Calculated properties

We ran r2SCAN meta-GGA on the AsO6PtTl(11-20) surface [P312, no. 149] (7.6 Å thick layer) and found that its electron affinity (EA) is 6.66 eV.

When an isolated sheet of S4Sb6Te5 [Cm, no. 8] (number of layers: 1) is calculated with mBEEF (remark: doubtful), the electron affinity (EA) is 4.53 eV.

When a sheet of MgSn4ZnO6 is calculated with LDA+U (remark: doubtful), the electron affinity (EA) is 2.97 eV.

When the (10-10) surface of AuRhO2 [P63/mmc] (13.3 Å film) is calculated with r2SCAN+D3(BJ), the electron affinity (EA) is 4.80 eV.

When the Cd3Mg2S4Se(11-20) surface [R3m, no. 160] (4.1 Å thick layer) is calculated with MS-PBEl, the electron affinity (EA) is 3.30 eV.

We ran HSE06 hybrid DFT on the CuInMgTe3(010) surface [Cm, no. 8] (6.6 Å thick layer) and found that its electron affinity (EA) is 3.86 eV.

When the (001) surface of CsRb4Br5 [I4/mmm] (17.3 Å film) is calculated with r2SCAN meta-GGA, the electron affinity (EA) is 1.18 eV.

We ran HISS on the Br4CaLi2(010) surface [C2/m, no. 12] (8.5 Å thick layer) and found that its electron affinity (EA) is 2.11 eV.

We ran HSE06 hybrid DFT on the (100) surface of Ag2Se [Pnma] (10.5 Å film) (remark: doubtful: the cells may differ in a second way, such as a distortion that only some of them made, so their differences needn't come from the stated change) and found that its electron affinity (EA) is 4.64 eV.

When an isolated sheet of CaI3Tl [P2_1/m, no. 11] (layer count 3) is calculated with SOGGA, the electron affinity (EA) is 2.75 eV.

When the (100) surface of indium phosphide (InP) [P4_2/mnm, no. 136] (17.9 Å thick layer) is calculated with DFT (PBEsol), the electron affinity (EA) is 4.29 eV. Experimentally, InP (F-43m) has an electron affinity of 4.3 eV ((100) face, cleaned and annealed surface, UV photoemission).

When the AuGaSe2(101) surface [P4_2/m, no. 84] (8.8 Å thick layer) is calculated with r2SCAN meta-GGA, the electron affinity (EA) is 3.80 eV.

When the Cd2Cs2OSe2(010) surface [C2/m, no. 12] (10.8 Å thick layer) is calculated with r2SCAN+D4, the electron affinity (EA) is 2.49 eV.

When a sheet of CaSn2Br6 [C2/m] (2 layers) is calculated with rVV10, the electron affinity (EA) is 4.20 eV.

We ran MS-PBEl on an isolated sheet of SeTeZr (remark: doubtful) and found that its electron affinity (EA) is 4.70 eV.

When the Cl2F2Fr2Hg(100) surface [I4/mmm, no. 139] (7.4 Å thick layer) is calculated with r2SCAN meta-GGA, the electron affinity (EA) is 3.05 eV.

We ran HSE06 hybrid DFT on the (100) surface of CaWO4 [I41/amd] (11.0 Å film) and found that its electron affinity (EA) is 2.67 eV.

When the Al4AsPSb2(010) surface [Cm, no. 8] (4.1 Å thick layer) is calculated with HSE06 hybrid DFT, the electron affinity (EA) is 3.51 eV.

When the AuBaS3Sc(010) surface [P2_1/m, no. 11] (5.9 Å thick layer) is calculated with DFT (PBEsol), the electron affinity (EA) is 3.53 eV.

When the Se3Ta2(110) surface [P2_1/m, no. 11] (11.9 Å thick layer) is calculated with r2SCAN meta-GGA, the electron affinity (EA) is 3.43 eV.

We ran HSE12s+SOC on the Cd2Mg2S5Zn(100) surface [Imm2, no. 44] (4.0 Å thick layer) and found that its electron affinity (EA) is 3.23 eV.

When an isolated sheet of In2Sb2Se3Te3 [C2/m, no. 12] (layer count 2) is calculated with HSE06+D3(BJ), the electron affinity (EA) is 4.68 eV.

When an isolated sheet of Ga6SSeTe4 [Cm, no. 8] (number of layers: 1) is calculated with HSE06+D3(BJ) (remark: doubtful), the electron affinity (EA) is 3.39 eV.

When the CdCl6CsTl(11-20) surface [P312, no. 149] (6.8 Å thick layer) is calculated with DFT (PBEsol), the electron affinity (EA) is 5.22 eV.